Computed values

Crystal	Functional	Remark	Thermodynamic energy threshold E_thr at 0 K [eV]
the gas-phase dissociative electron attachment e⁻ + CHClBr → CClBr + H⁻	ωB97M-V//ωB97X-D3(BJ)	not checked against measurements	2.91